Computed values

compound, space group, method, result
Li7TaO6, R3, r²SCAN, elastic constant C15 11.4 GPa
HgC4N2H4Br2, C2/m, r2SCAN+rVV10, elastic constant C44 3.3 GPa; elastic constant C55 5.4 GPa; elastic constant C66 6.7 GPa; elastic constant C15 -5.0 GPa; elastic constant C25 3.3 GPa; elastic constant C35 -1.8 GPa